Computed values

DFT (PBEsol) predicts that Co4Mn2SiGe [P4/mmm] has a bulk modulus of 236 GPa.
MACE-MPA-0 (machine-learned potential) predicts that Ni6CoSi7 [P4/mmm] has a Hill-averaged shear modulus GH of 20.79 GPa, a VRH Young's modulus of 60.02 GPa, an elastic stiffness coefficient c11 of 195.4 GPa, an elastic stiffness coefficient c12 of 184.6 GPa, an elastic stiffness coefficient c13 of 172.9 GPa and an elastic stiffness coefficient c33 of 174.9 GPa.
DFT (PBEsol) predicts that D022 NbAl3 [I4/mmm] has a density of states within about 0.2 eV of the Fermi energy of 0.164 states/eV per atom and a ⟨vF⟩ of 2.928 10⁵ m/s.
r2SCAN meta-GGA predicts that PbCuF6 [P-31c] has a net spin moment of 0.12 μB per atom.
HSE06 hybrid DFT gives Sc4WMn5 [P4/mmm] (spins alternating (100) planes) a calculated energy gap of 0.00 eV.
r2SCAN meta-GGA predicts that UCo6Ge6 [P6/mmm] (+1.6% uniaxial strain along [11-20]) has a net spin moment of 0.56 μB per atom.
r2SCAN meta-GGA predicts that NiCrW [Imma] (+2% biaxial strain in the (010) plane) has a volume of 12.6 Å3/atom.
DFT (PBEsol) gives CoMoSi [P4/nmm] a polycrystalline transverse sound velocity of 3.892 km s⁻¹ and a Debye temperature derived from elastic moduli of 558.4 K.
mBJ predicts that In7As4Sb3 [R3] has a calculated Eg (direct) of 0.356 eV.
GLLB-SC predicts that beryllium oxide [P4_2/mnm] has a hole effective mass mh* harmonically averaged over directions of 1.309 m₀.
PET-OMat-S (machine-learned potential) predicts that AuAgPd8 [P2/m] has a formation energy per atom of -0.03 eV/atom.
r2SCAN meta-GGA predicts that BiSr4Br5 [C2/m] has a conduction-band effective mass of 0.37 m₀.